a vacant O site near the interface of amorphous Al2O3 on bixbyite-phase In2O3(001) (7.2 Å from interface 2 on the bixbyite In2O3 side, site coordinated by 4 In) was studied in HSE06 hybrid DFT (remark: one site in one model; one charge is only metastable; this method missed its lab check), where its +1/0 CTL referenced to the VBM of amorphous Al2O3 equals 2.40 eV and its EC − Et (+1/0, a-Al2O3) equals 3.04 eV.
interstitial O near the interface of amorphous Al2O3 on amorphous SiO2 (3.4 Å into the amorphous Al2O3 from interface 1, bonded to 1 O + 1 Si at charge +1, bonded to 2 Si at charge -2) was studied in HISS (remark: one site in one model; includes a wider rearrangement of the stack; the defect moves or rebonds away from this site; not converged with the cell's size; an unsure charge correction; the same calculation in HSE06 missed its lab check), where its 0/-2 CTL referenced to the VBM of amorphous Al2O3 equals 2.16 eV.